## silicon (111) surface, fully hydrogen-terminated with one H per top Si atom, after adsorbing 1.7 HF per nm², removal of one surface atom as SiHF2(g), surface unit cell of 1.15 nm²
RPBE//r²SCAN+rVV10 results
remark: not checked against measurements; a rebuilt layer, which a real surface needn't reach; an upper bound
E$_{removal}$ (easiest site found, any ligands from the surface): 2.61 eV